Computed values

| compound | system | method | remark | infrared intensity per cell for polarization perpendicular to the surface [km/mol] |
|---|---|---|---|---|
| amorphous SiO<sub>2</sub> surface model (OH coverage = 4.1 nm⁻²) | band of the Si-O stretch of OH bonded to Si (mixed with the motion of the slab's own bonds; the lower in wavenumber of 2 such; one mode per cell) at the reacting site before the step O-H* + O-MoOCl3* → (O)2MoOCl2* + HCl (earlier: MoOCl4 binds at O-H and loses Cl as HCl), 1.5 nm² cell | PBEsol | not checked against measurements; one small patch, and a learned potential made the glass | 8.6 |